Calculated properties

At the HSE06 level, Cd$_6$OTe$_5$ [P3m1, trigonal] shows a calculated band gap of 0.8 eV.
According to LDA, MnCu$_2$Ga [Fm$\bar{3}$m, cubic] (I4/mmm starting geometry) has a ΔH$_f$ of 0.1 eV per atom.
According to PET-OMat-S (machine-learned potential), Y$_2$Ni$_4$AlSi$_3$ [P$\bar{4}$m2, tetragonal] (+0.8% (001) biaxial strain) has a strain energy per atom of 0.883 meV atom⁻¹ and a mean in-plane stress σ$_∥$ (positive = tensile) of 1.156 GPa.
At the DD-RSH-CAM level, Ba$_2$GaNbO$_6$ [P4/mmm, tetragonal] (uniaxially strained by -0.8% along [100]) shows a calculated minimum direct band gap of 3.488 eV.
According to PBEsol, URuGa [P$\bar{6}$2m, hexagonal] (+2.25% [0001] uniaxial strain, lateral dimensions fixed) has a mean nearest-neighbour distance of 2.686 angstrom, a min. Ga–1NN distance of 2.607 angstrom and a first-shell Ga bond distance (max.) of 3.222 angstrom.
At the HSE06+D3 level, C$_6$H$_6$S$_4$ [P2$_1$, monoclinic] shows an avg. 1NN shell distance (S site) of 1.709 angstrom.
At the TASK level, double perovskite K$_2$LiAlH$_6$ shows a calculated minimum direct band gap of 5.387 eV.
According to MS-PBEl, Rh$_3$ReAs$_4$ [Pm, monoclinic] has a density of states within about 0.2 eV of the Fermi energy of 0.531 states/eV per atom.